Computed values

GeHfTe₄ in Pmn2₁, orthorhombic
functional: HSE06+D3
calculated minimum vertical gap between the valence and conduction bands: 1.04 eV
ρ_calc: 7.29 g/cm³
energy relative to the most stable decomposition products: 41 meV per atom
experiment: GeHfTe4 (orthorhombic, Cmc21): density = 7.35 g/cm³ (113 K, X-ray density)

rubidium barium arsenide RbBaAs in P6₃/mmc, hexagonal
functional: HSE06+D3
calculated minimum vertical gap between the valence and conduction bands: 1.42 eV
ρ_calc: 5.11 g/cm³
energy relative to the most stable decomposition products: -69 meV per atom